| Formula | Space group | Case | Theory | Result |
|---|---|---|---|---|
| In4AuSr | Pmma | - | r2SCAN | Au quadrupolar coupling constant CQ (absolute value) 231 MHz; highest NQR transition frequency for Au 122 MHz |
| Sr2MgMoO6 | I4/m | at 300 K | r2SCAN | four-phonon share of heat-carrying phonon scattering in per cent 17; percentage of lattice thermal conductivity from wave-like tunnelling 25 |
| CdZnTe2(110)/dicobalt silicide interface | - | - | r2SCAN | interfacial energy per unit area (γ_int) 1.63 J m-2 |
| InZnLa | P63/mmc | - | r2SCAN | T_Curie 27 K; mean-field critical temperature 31 K; ΘCW 31 K |